Simulation summary

zinc-blende AlP in F-43m; DFT (PBE); hole mass (harmonic mean over directions): 0.346 m_e
Ca<sub>2</sub>TeSe in P4/mmm, (1+1) SL; SCAN; hole mass (harmonic mean over directions): 0.376 m_e
zinc-blende gallium nitride; DFT (PBEsol); hole mass (harmonic mean over directions): 0.350 m_e [observed: GaN (wurtzite, P63mc): hole mass = 0.8 m_e (approximate)]
NaLiAs2Se4 in Cm, 1 + 1 superlattice; MS2 (remark: doubtful); hole mass (harmonic mean over directions): 0.536 m_e
TiZrHf<sub>2</sub>O<sub>8</sub> in P-4m2, (1+1) SL; DFT (PBEsol) (remark: doubtful); hole mass (harmonic mean over directions): 1.581 m_e
titanium tetrachloride in P2/c; PBE+D3(BJ) (remark: doubtful); hole mass (harmonic mean over directions): 1.288 m_e
InGa2AlAs2P2 in Pm, 2 + 2 superlattice; DFT (PBE); hole mass (harmonic mean over directions): 0.171 m_e
AgNaO in P-42m, (2+2) SL; DFT (r2SCAN) (remark: doubtful); hole mass (harmonic mean over directions): 1.169 m_e
aluminum arsenide; mBJ; hole mass (harmonic mean over directions): 0.301 m_e
WMoSSe<sub>3</sub> in P3m1, (2+2) SL; GFN1-xTB (tight binding); hole mass (harmonic mean over directions): 0.766 m_e
Y<sub>2</sub>LuLaO<sub>6</sub> in P3m1, (1+1) SL; DFT (PBE); hole mass (harmonic mean over directions): 1.216 m_e
lanthanum tantalate in C2/c; DFT (PBE) (remark: doubtful); hole mass (harmonic mean over directions): 2.117 m_e
SnGe<sub>3</sub>Te<sub>2</sub>Se<sub>2</sub> in Pm; DFT-LDA; hole mass (harmonic mean over directions): 0.422 m_e
Sn<sub>4</sub>SSe<sub>3</sub> in Pm; rev-vdW-DF2; hole mass (harmonic mean over directions): 0.466 m_e
FeSeS in P2<sub>1</sub>2<sub>1</sub>2, (2+2) SL; PBE+U; hole mass (harmonic mean over directions): 0.519 m_e
Cd<sub>4</sub>S<sub>2</sub>TeSe in P-4m2, (1+1) SL; DFT (PBEsol) (remark: doubtful); hole mass (harmonic mean over directions): 0.167 m_e